crystal  symmetry  system  method  remark  result
Ru(0001), with a quarter layer of O in hcp hollows (2×2)  -  surface O atom (bonded to 2 Ru, and to Si of the adsorbate; 0.6 Å above the adsorbate-free surface's top heavy atom) beside reacted Si(nPr)Cl3 (split into C3H7ClSi (on O and Ru) and 2 × Cl (on Ru)), coverage 0.99 per nm²  r2SCAN on r2SCAN+rVV10 geometries  other products may be lower  O Bader charge (ground state) -1.31 e; Bader charge on O in the core-hole state, including the charge of the hole -0.87 e
Ge–O bond cleavage in Ge(OH)2F-OGe(OH)3 (a cluster model of GeO2) by OH⁻ in aqueous solution  -  3 further explicit waters, etchant at 1 mol/L, an alternative to the lowest path found, associative path  PBE0-D3(BJ)/SMD//B3LYP-D4  this method missed its lab check  Gibbs free energy of activation ΔG‡ at 25 °C for the greatest climb from the reactants or any previously reached minimum 57.3 kJ mol⁻¹
AlN (aluminum nitride)  P63mc  ordered alloy with Si substituting for 1 of 8 Al atoms, wurtzite structure, neutral Al7SiN8 cell of symmetry P3m1, in shear on (10-10) along [-12-10], other stresses relaxed  r²SCAN  -  length of the most stretched Al–N bond at 0% shear strain 1.947 Å; length of the most stretched Al–N bond at 1.4% shear strain 1.951 Å; length of the most stretched Al–N bond at 3.5% shear strain 1.959 Å; length of the most stretched Al–N bond at 7% shear strain 1.979 Å; length of the most stretched Al–N bond at 10.5% shear strain 2.004 Å; length of the most stretched Al–N bond at 14% shear strain 2.031 Å
free-standing (001) slab of monoclinic (P21/c) HfO2 with 2 cation layers  -  with 2 × (O replaced by 2 F) on each face per 26 Å² cell  r2SCAN+rVV10  not checked against measurements; the k-mesh can miss a band edge  electron affinity (EA) based on the bulk conduction band edge, averaged over the top and bottom surfaces 5.10 eV
gas-phase ion-pair formation e⁻ + ZnCl(OMe) → ZnCl⁻ + OCH3⁺ (rearranged) + e⁻  -  -  CCSD(T)//ωB97X-D3(BJ)  not checked against measurements  thermodynamic threshold (T = 0 K) 8.67 eV
amorphous TiO2 with 4.1 OH/nm²  -  tetrakis(dimethylamido)hafnium adsorbed on a full inhibitor layer of pyridine (bound by pyridine + H* → C5H6N*; 1.4 per nm²), less one molecule per cell,, 1.46 nm² cell  rev-vdW-DF2//r2SCAN+rVV10  not checked against measurements; one patch of a glass that a learned potential made  molecular E_ads, negative for exothermic adsorption -1.79 eV
the gas-phase ion-pair formation e⁻ + In(O)H → InH⁺ + O⁻ + e⁻  -  -  CCSD(T)//ωB97X-D3(BJ)  not checked against measurements  thermodynamic threshold (T = 0 K) 10.06 eV
a Ge vacancy near the interface of pseudomorphic Si0.75Ge0.25 on Si(001)  -  7.6 Å into the Si0.75Ge0.25 from interface 1, at a site bonded to 2 Ge + 2 Si  r²SCAN  one site in one model; the same calculation in HSE06 missed its lab check  defect transition level (0/-1) above EV of Si0.75Ge0.25 0.26 eV
CH4 on Ni-terminated δ-Ni2Si(100), axes b < a < c  -  -  rev-vdW-DF2  -  longest C–H bond in the adsorbed species 1.12 Å
amorphous In-Ga-Zn-O (In:Ga:Zn = 3:1:2)  -  O atom (bonded to 3 In and 1 Zn at 1.98 to 2.24 Å), defect-free, quenched sample 2  LAK on r2SCAN geometries  such values missed their lab check; a learned potential made the glass  ¹⁷O quadrupole coupling constant (C_Q) 2.22 MHz
gaseous Sn(dmp)2  -  dmp: 3-dimethylaminopropyl  PBE0-D3(BJ)  -  molecular dipole moment 0.72 D; E(HOMO) -4.66 eV; calculated HOMO–LUMO gap 4.45 eV; E_ZPVE 880.6 kJ mol⁻¹; S°(298 K) 541 J/(mol K); strongest IR band position (harmonic) 2983 cm-1
single F-for-O substitution in an amorphous oxide with cation composition In:Ga:Zn = 3:2:1  -  at an O site originally bonded to Ga at 1.84 Å, In at 2.08 Å, In at 2.11 Å, Fermi level at the conduction band minimum, against ½F2 and ½O2  HSE06  a learned potential made the glass; not checked against measurements; one site in one model  formation energy in charge state +1 -1.11 eV
the gas-phase dissociation ZrCp2Cl2⁻ → ZrCp2Cl + Cl⁻  -  -  ωB97M-V//ωB97X-D3(BJ)  not checked against measurements  dissociation energy (T = 0 K) 1.75 eV
GaMe3 adsorbed on W(110), with half a layer of O in threefold hollows (2×1)  -  coverage 0.88 per nm², intact  rev-vdW-DF2  not checked against measurements; at best metastable, as a reacted form is lower in r2SCAN+rVV10  E_ads (negative for stable adsorption) -0.64 eV
the gas-phase reaction SbH2(NiPr2) → SbH2(NHiPr) + propene  -  -  ωB97M-V//PBE0-D3(BJ)  not checked against measurements  reaction enthalpy at 298 K 62.1 kJ mol⁻¹; reaction Gibbs energy, ΔrG, at T = 298 K and p = 1 bar 6 kJ mol⁻¹; reaction Gibbs energy, ΔrG, at T = 500 K and p = 1 bar -34 kJ mol⁻¹; reaction Gibbs energy, ΔrG, at T = 700 K and p = 1 bar -73 kJ mol⁻¹
*CHC → *C2 + *H on t-WSi2(112) (tetragonal phase, Si-terminated)  -  -  RPBE//rev-vdW-DF2  not checked against measurements  energy of reaction with all species adsorbed separately 1.01 eV
cyclo[C(CH2)CCHCHCH] adsorbed on Sc/Si-terminated ScSi(010) (axes c < a < b)  -  -  RPBE//rev-vdW-DF2  the same calculation in rev-vdW-DF2 missed its lab check  E_f (vs. CH4(g), H2(g)) 7.34 eV
α-alumina  R-3c  H_i-C_O complex, charge +3, C1 symmetry, local vibrational mode: the highest of 4, mainly a stretch of C-H  r²SCAN  -  ν_anh(0→1) of the uncoupled mode 3196 cm-1; ν_anh(0→2) 6269 cm-1; ν_anh(0→1) with D replacing H 2363 cm-1; anharmonic H/D frequency ratio 1.353; (ν_anh − ν_harm)/ν_harm -3.6 %
3C-SiC  F-43m  Fe on C's site, neutral, Fe relaxed off the site, like an interstitial beside a vacancy  PBEsol (partly with r2SCAN force constants) + T-matrix  not checked against measurements; from a small supercell, whose images affect the defect strongly; rough, as a distortion around the defect is nearly unstable  resonant frequency of phonon–defect scattering 2.5 THz
TiN (titanium nitride)  Fm-3m  Mn_Ti at the unstable stacking fault along the 1/2[1-10] slip path on (110)  r²SCAN  not checked against measurements  E_seg at the site nearest the fault plane, negative for binding -0.501 eV
reaction of H2SO4 with In(OH)2(H2O)–AsH2 (model compound for InAs) that cleaves the In–As linkage in aqueous solution  -  3 further explicit waters, etchant at 1 mol/L, its parts already together, a path on which the metal first binds the new group  ωB97M-V/SMD//B3LYP-D4  this method missed its lab check; includes the metal's uptake of water; the metal may hold too few waters  G_rel of the product complex (25 °C, reference: infinitely separated reactants) -37.0 kJ mol⁻¹
Mg-doped InAs (F-43m, 6.25% of In sites substituted, 1.1×10²¹ cm⁻³)  -  periodic array of neutral dopants, at the undoped r2SCAN+rVV10 lattice, no spin-orbit coupling  HSE06 on r2SCAN geometries  not checked against measurements  hole Fermi energy measured down from the top of the valence band 0.282 eV; E_CBM − EF 0.785 eV
(2×1) phase of Cl-covered Si(001)  -  reaction GeH2(g) + Cl* → GeH2Cl* (insertion in a surface bond) at a surface Ge atom next to Si, 2.36 nm² cell  HSE06-D3(BJ)//r2SCAN+rVV10  not checked against measurements  E_ads before reaction (negative = bound) -0.65 eV; overall reaction energy, from the separated reactants to the product -2.26 eV
MoOF4 adsorbed on Mo(110)  -  -  rev-vdW-DF2  this method missed its lab check  adsorption energy (negative values indicate binding) -3.61 eV; ΔEf [Mo(s), HF(g), H2O(g), H2(g) reference] -4.86 eV